Simulation summary

Q: What does DFT (r2SCAN) give for trigonal Pd₂Pt [P3̄m1]?
A: The enthalpy of formation is -0.02 eV per atom.